cyclo[CH(SiI3)CHCHCHCH]* → cyclo[CH(SiI2)CHCHCHCH]* + I* on the Si-terminated ZrSi2(021) surface (axes c < a < b) / rev-vdW-DF2 / d(Si–I) at the transition state for the bond being cleaved: 2.75 Å / imaginary frequency of the transition state (magnitude, rigid slab): 34 cm-1 / net Bader charge on the adsorbate in the activated complex: -1.31 e / ZPE difference between transition state and initial state: -0.01 eV
SiFI(a) → SiF(a) + I(a) on the Si-terminated (110) face of Mo5Si3 / rev-vdW-DF2 / d(Si–I) at the transition state for the bond being cleaved: 2.75 Å / imaginary frequency of the transition state (magnitude, rigid slab): 46 cm-1 / net Bader charge on the adsorbate in the activated complex: -0.28 e / ZPE difference between transition state and initial state: -0.01 eV
decomposition of SiH2I2* to SiH2I* + I* over silicon-terminated NiSi2(111) with preadsorbed nickel (15.6 atoms/nm²), surface cell area 1.15 nm² / rev-vdW-DF2 / d(Si–I) at the transition state for the bond being cleaved: 3.11 Å / imaginary frequency of the transition state (magnitude, rigid slab): 109 cm-1 / net Bader charge on the adsorbate in the activated complex: -0.12 e / ZPE difference between transition state and initial state: -0.01 eV
dissociation of adsorbed SiH3I into adsorbed SiH3 and I on the Co/Si-terminated CoSi2(110) surface / rev-vdW-DF2 (remark: it probably has a faster way to split) / d(Si–I) at the transition state for the bond being cleaved: 3.18 Å / imaginary frequency of the transition state (magnitude, rigid slab): 38 cm-1 / net Bader charge on the adsorbate in the activated complex: -0.19 e / ZPE difference between transition state and initial state: 0.00 eV